DFT results

At the r2SCAN+rVV10 level, CsNa<sub>2</sub>Sb in Pmmn shows a nearest-neighbour bond length d(Na–Sb) of 3.15 Å and a nearest-neighbour bond length d(Cs–Na) of 3.94 Å.